DFT results

Within r2SCAN+rVV10, the (100) surface of Hf6C3N2O [C2/m] (20.5 Å film) is found to have a specific surface energy of 2.38 J/m². Al4 Cu1 Ni1 Ru1 W1 [Fmm2, no. 42] was studied in PET-OMat-S (machine-learned potential), where its bulk modulus B$_0$ equals 155 GPa. Within PBEsol, a neutral missing F atom (site 2 of 2) in post-perovskite NaZnF$_3$ [Cmcm, no. 63] (30-atom cell, μ$_i$ = μ$_i$(pure element)) is found to have a formation enthalpy of 5.38 eV. A 2D form of Cl6 Na2 Zr1 [R-3, no. 148] (number of layers: 1) was studied in GW (G₀W₀@r2SCAN), where its calculated electronic band gap equals 7.70 eV. Se-site Br (site 2 of 4) in Cd3 Se4 Te4 Zn5 [R3m, no. 160] (doped with 8.33% bromine) was studied in HSE06, where its calculated highest occupied to lowest unoccupied eigenvalue gap equals 0.000 eV. Within LDA, a neutral Ga-on-Al antisite (site 2 of 4) in Ga3Al5As8 [Pmm2] (64-atom cell) is found to have a calculated largest energy gap near the Fermi level of 1.066 eV and a calculated highest occupied to lowest unoccupied eigenvalue gap of 1.066 eV. Within PBEsol, Ga-site Pb in ordered In$_{0.2}$Ga$_{0.8}$Sb [I-4, no. 82] (site fraction 1/12) is found to have an energy of substitution of 1.14 eV. Within r2SCAN, K1 Rh1 Se2 [P-3m1, no. 164] is found to have a mean atomic volume of 23.1 Å^3/atom. A (11-20)-oriented film of As2 Pt1 Y2 (approximately 8 Å thick, indexed in the ordered unit cell, with Pd on the outermost Pt sites) was studied in PBEsol, where its mean nearest-neighbour (NN) spacing equals 2.664 Å, its z$_{max}$ − z$_{min}$ of the atomic positions equals 6.763 Å and its substituent–host NN distance in the slab equals 2.522 Å. Ge1 Ni2 O4 [Fd-3m, no. 227] was studied in r2SCAN+rVV10, where its calculated largest energy gap near the Fermi level equals 2.188 eV and its calculated highest occupied to lowest unoccupied eigenvalue gap equals 2.188 eV. The (010) surface of La2PtGa [P21/m] (13.0 Å film) was studied in LDA, where its workfunction equals 3.34 eV. Within BEEF-vdW, a neutral Pd antisite on the Ca site (14-fold site) in Ca3 Pd2 [R-3, no. 148] (Ca-rich environment, 30 atoms per supercell) (remark: doubtful: it includes the strain energy of another functional's geometry) is found to have a formation enthalpy of 1.69 eV. NaSnGaF6 [P312] was studied in DD-RSH-CAM, where its calculated largest energy gap near the Fermi level equals 7.340 eV and its calculated highest occupied to lowest unoccupied eigenvalue gap equals 7.340 eV. As1 Ga6 N5 [Cm, no. 8] was studied in MVS, where its density of electronic states g(E) within roughly 0.4 eV on either side of the Fermi level equals 0.026 states/eV per atom. Within MACE-MPA-0 (machine-learned potential), Ta3Nb2W5 [P2/m] is found to have a lowest optical phonon frequency at Γ (imaginary shown as negative) of 61.42 cm⁻¹. Within r2SCAN+rVV10, the (10-10) face of Al3 Hf3 Ir2 Rh1 [P-62m, no. 189] (12.4 Å thick film) is found to have a specific surface energy of 2.64 J/m². Within PBEsol, a (100)-oriented film of Ba1 Ga3 Pt1 (about 11 Å thick, with indium in place of the outermost gallium) is found to have a workfunction of 3.61 eV. Within LDA, B24AuSi7 [P1] (middle pair) (remark: doubtful: it includes the strain energy of another functional's geometry) is found to have an E(pair) − E(isolated defects) of -0.909 eV. The (001) surface of Co3PdNi [Cmcm] (6.0 Å film) was studied in r2SCAN, where its specific surface energy equals 1.94 J/m². The (100) face of Pt7 Ti1 [I4/mmm, no. 139] (9.7 Å thick film) was studied in r2SCAN, where its mean nearest-neighbour (NN) spacing equals 2.689 Å, its vertical distance between the film's topmost and bottommost nuclei equals 7.776 Å and its shortest interatomic distance d$_{min}$ equals 2.611 Å. Within PBEsol, Zr substituting for V (12-fold site) in V5Se4 [I4/m] (1 in 15) is found to have an energy of substitution of 0.25 eV. Within PBEsol, neutral O in an interstitial position in N2 Ta1 Zr3 [Cmcm, no. 63] (24-atom cell, μ$_i$ = μ$_i$(pure element)) is found to have a formation enthalpy of -4.39 eV. Ag1 In3 P2 Te2 [P-4m2, no. 115] was studied in BLYP (remark: doubtful: it includes the strain energy of another functional's geometry), where its formation energy per atom equals -0.27 eV per atom. Within AM05, Cu substituting for Si in SrSiO3 [Pm-3m] (1 in 8) (remark: doubtful: the moment doesn't fit the electron count, so bands are partly filled on this k-mesh) is found to have a net spin magnetic moment per cell of 2.072 μ_B and a maximum spin magnetic moment on a single atom of 0.837 μ_B.